Calculated properties

* hydroxylated monoclinic HfO2(001), with 7.6 bridging OH per nm², reaction O-H* + AlEt3 → O-AlEt2* + C2H6 (first ligand exchange), 1.06 nm² cell: r2SCAN+rVV10 saddle-point distance R(H···C) of the bond formed in the reaction 1.37 angstrom, saddle-point distance R(Al···O) of the bond formed in the reaction 1.81 angstrom, saddle-point distance R(O···H) of the bond broken in the reaction 1.25 angstrom, saddle-point distance R(Al···C) of the bond broken in the reaction 2.17 angstrom, lower bound on the magnitude of the TS imaginary frequency 973 1/cm
* α-cristobalite SiO2(101) surface with 4.9 single silanol groups/nm², reaction Zr-O-H* + GaMe3 → Zr-O-GaMe2* + CH4 (next cycle's ligand exchange; following O-H* + ZrCl4 → O-ZrCl3* + HCl and then O-ZrCl3* + H2O → O-ZrCl2(OH)* + HCl and then O-ZrCl2(OH)* + H2O → O-ZrCl(OH)2* + HCl and then O-ZrCl(OH)2* + H2O → O-Zr(OH)3* + HCl; the grafted Zr is bonded to one O and one OH of the surface), 1.63 nm² surface cell: r2SCAN+rVV10 saddle-point distance R(H···C) of the bond formed in the reaction 1.45 angstrom, saddle-point distance R(Ga···O) of the bond formed in the reaction 2.10 angstrom, saddle-point distance R(O···H) of the bond broken in the reaction 1.20 angstrom, saddle-point distance R(Ga···C) of the bond broken in the reaction 2.18 angstrom, lower bound on the magnitude of the TS imaginary frequency 1189 1/cm